crystal	symmetry	case	functional	remark	result
Pb4BiSbBr2	Imma	-	GGA-PBEsol	-	heat of formation -0.3 eV atom⁻¹
Sc2Cr4Ge5	Ibam	-	GGA-PBE	-	heat of formation -0.3 eV atom⁻¹
ordered PbS0.5Se0.25Te0.25	R3m	R3m order with 10% unlike pairs	GGA-PBEsol	doubtful: the gap is so narrow that the bands may be inverted	electron effective mass 0.14 m₀
SrSi4O9	C2	-	r²SCAN	-	calculated smallest direct gap 5.422 eV
NbMoWPt2Si6	P1	P1 order with 0% unlike pairs	HSE	-	calculated energy gap 0.0 eV
KGaBr6	P1	-	GGA-PBEsol	-	lowest zone-centre optic mode frequency (negative when imaginary) 15.66 cm⁻¹
Ga3As2Sb	P-3m1	on the lattice of In3As2Sb	HSE	-	calculated energy gap 0.0 eV
WRh3	Pm-3m	-	GGA-PBEsol	-	longitudinal sound velocity vl (polycrystalline) 6.137 km s⁻¹; aggregate shear-wave velocity VS 3.460 km s⁻¹; θD^el 476.6 K
CsAgO2	Pmmm	-	HSE	-	calculated smallest direct gap 2.647 eV
Ba2HfTaO6	P4/mmm	-1% biaxial strain in the (110) plane	MACE-MPA-0 (machine-learned potential)	-	average volume per atom 14 A^3/atom
SrCuSe2	Cmcm	-1.2% biaxial strain in the (001) plane	r²SCAN	-	maximum first-shell Cu–neighbour separation r_max 2.451 angstrom; lattice strain Δd/d0 of the (001) planes 0.560 %
Al3BAs3Sb	Amm2	-2% uniaxial strain along [001]	HSE	-	calculated smallest direct gap 1.418 eV; E(ε) − E(0) 2.637 meV per atom; uniaxial normal stress (compression negative) -1.894 GPa